Calculated properties

Task: estimate the PBEsol result for LiPtBa₄ [C2/m].
Answer: volume 47.9 Å3/atom

Q: What does PBEsol give for PNO [I2₁2₁2₁]?
A: The volume is 12.6 Å3/atom.

Q: What does PET-OMAD-S (machine-learned potential) give for Ti3C2As [P63/mmc] (-1% biaxial strain in the (10-10) plane)?
A: The volume is 11.7 Å3/atom.

Q: What does MS-PBEl give for InB4N5 [I-4]?
A: The volume is 7.4 Å3/atom.

Task: estimate the r²SCAN result for BiLi₂TlCl₆ [R3̄].
Answer: volume 29.0 Å3/atom

Task: estimate the PBEsol result for Hf₂TaC₂ [R3̄m].
Answer: volume 13.8 Å3/atom

Q: What does SevenNet-l3i5 (machine-learned potential) give for CoNb6 [I4/mmm]?
A: The volume is 17.2 Å3/atom.

Q: What does Stillinger-Weber (force field) give for Cd3Hg2Se4Te [R3m]?
A: The volume is 29.0 Å3/atom.